DFT results

C₁₅H₁₀BrClO₃ (P-1, triclinic) was studied in r2SCAN+rVV10, where its electron effective mass for density of states calculations equals 5.4 m0, its effective DOS N_c (T = 300 K) equals 3.1e+20 cm⁻³, its energy separation between the two lowest conduction bands equals 0.23 eV, its effective mass of a hole (m*_h) equals 8.8 m0, its DOS effective mass m*_DOS (holes) equals 8.1 m0 and its N_v at 300 K equals 5.7e+20 cm⁻³.

Na₅GeAs₃ (P2₁/c, monoclinic) was studied in r2SCAN, where its electron effective mass for density of states calculations equals 2.1 m0, its effective DOS N_c (T = 300 K) equals 7.5e+19 cm⁻³, its energy separation between the two lowest conduction bands equals 0.00 eV, its effective mass of a hole (m*_h) equals 1.2 m0, its DOS effective mass m*_DOS (holes) equals 1.7 m0 and its N_v at 300 K equals 5.7e+19 cm⁻³.

C₄H₆B₁₂Cs₂I₁₂N₂ (C2/m, monoclinic) was studied in r2SCAN+rVV10, where its electron effective mass for density of states calculations equals 0.60 m0, its effective DOS N_c (T = 300 K) equals 1.2e+19 cm⁻³, its energy separation between the two lowest conduction bands equals 1.95 eV, its effective mass of a hole (m*_h) equals 3.3 m0, its DOS effective mass m*_DOS (holes) equals 3.3 m0 and its N_v at 300 K equals 1.5e+20 cm⁻³.

Within r2SCAN+rVV10, Zn₃AsICl₂ (Pm, monoclinic) is found to have an electron effective mass for density of states calculations of 0.24 m0, an effective DOS N_c (T = 300 K) of 3e+18 cm⁻³, an energy separation between the two lowest conduction bands of 1.03 eV, an effective mass of a hole (m*_h) of 0.40 m0, a DOS effective mass m*_DOS (holes) of 0.87 m0 and a N_v at 300 K of 2e+19 cm⁻³.

NaTaO₂ (P6₃/mmc, hexagonal) was studied in r2SCAN, where its electron effective mass for density of states calculations equals 4.2 m0, its effective DOS N_c (T = 300 K) equals 2.1e+20 cm⁻³, its energy separation between the two lowest conduction bands equals 0.20 eV, its effective mass of a hole (m*_h) equals 0.71 m0, its DOS effective mass m*_DOS (holes) equals 0.71 m0 and its N_v at 300 K equals 1.5e+19 cm⁻³.

Within r2SCAN, Hf₂ON₂ (P1, triclinic) is found to have an electron effective mass for density of states calculations of 0.69 m0, an effective DOS N_c (T = 300 K) of 1.4e+19 cm⁻³, an energy separation between the two lowest conduction bands of 0.57 eV, an effective mass of a hole (m*_h) of 2.7 m0, a DOS effective mass m*_DOS (holes) of 5.5 m0 and a N_v at 300 K of 3.2e+20 cm⁻³.

C14H20BN (P21/m) was studied in r2SCAN+rVV10, where its electron effective mass for density of states calculations equals 8.7 m0, its effective DOS N_c (T = 300 K) equals 6.5e+20 cm⁻³, its energy separation between the two lowest conduction bands equals 0.00 eV, its effective mass of a hole (m*_h) equals 2.5 m0, its DOS effective mass m*_DOS (holes) equals 4.6 m0 and its N_v at 300 K equals 2.5e+20 cm⁻³.

Within r2SCAN+U, Y₂VO₅ (P2₁2₁2₁, orthorhombic) is found to have an electron effective mass for density of states calculations of 6.4 m0, an effective DOS N_c (T = 300 K) of 4e+20 cm⁻³, a splitting between the lowest CB and the next like-spin CB of 0.00 eV, an absolute energy difference between the majority- and minority-spin conduction band edges of 0.73 eV, an effective mass of a hole (m*_h) of 8.0 m0 and a DOS effective mass m*_DOS (holes) of 7.5 m0.